{"formula": "KC₃O₅N₄H", "sg": "P1̄", "xc": "r2SCAN meta-GGA", "G [GPa]": 8, "E [GPa]": 22}
{"formula": "calcium gold phosphide (CaAuP)", "sg": "P6₃/mmc", "xc": "r2SCAN meta-GGA", "G [GPa]": 39, "E [GPa]": 101}
{"formula": "indium telluride (In₂Te₃)", "sg": "Imm2", "xc": "r2SCAN+rVV10", "G [GPa]": 14, "E [GPa]": 35}
{"formula": "YFe₆Ga₆ intermetallic", "sg": "Immm", "xc": "r2SCAN meta-GGA", "G [GPa]": 71, "E [GPa]": 180}
{"formula": "beta-Mo₂HfO₈", "xc": "r2SCAN meta-GGA", "G [GPa]": 48, "E [GPa]": 126}
{"formula": "Dy₃Ni₆Al₂ intermetallic", "sg": "Im3̄m", "xc": "r2SCAN meta-GGA", "G [GPa]": 56, "E [GPa]": 145}
{"formula": "Li2HfWO6", "sg": "R3", "xc": "r2SCAN meta-GGA", "G [GPa]": 87, "E [GPa]": 213}
{"formula": "Au2BrCl3", "sg": "P-1", "xc": "r2SCAN+rVV10", "G [GPa]": 6, "E [GPa]": 15}
{"formula": "manganese cobalt silicide (Mn₃CoSi)", "sg": "P2₁3", "xc": "r2SCAN meta-GGA", "G [GPa]": 87, "E [GPa]": 214}
{"formula": "iron manganese silicide (Fe₂MnSi)", "sg": "Fm3̄m", "xc": "r2SCAN meta-GGA", "G [GPa]": 138, "E [GPa]": 344}
{"formula": "BaSn₃ intermetallic", "sg": "I4/mmm", "xc": "r2SCAN meta-GGA", "G [GPa]": 25, "E [GPa]": 61}
{"formula": "magnesium copper phosphide (MgCuP)", "sg": "F4̄3m", "xc": "r2SCAN meta-GGA", "G [GPa]": 45, "E [GPa]": 118}
{"formula": "CsMgCl3", "sg": "P63/mmc", "xc": "r2SCAN+rVV10", "G [GPa]": 10, "E [GPa]": 26}
{"formula": "Sr2Zn3As2O2", "sg": "I4/mmm", "xc": "r2SCAN meta-GGA", "G [GPa]": 47, "E [GPa]": 116}
{"formula": "ordered CdTe₀.₈S₀.₂", "sg": "P3m1", "xc": "r2SCAN+rVV10", "G [GPa]": 13, "E [GPa]": 36}
{"formula": "Rb₃HTe", "sg": "Pm3̄m", "xc": "r2SCAN+rVV10", "G [GPa]": 12, "E [GPa]": 28}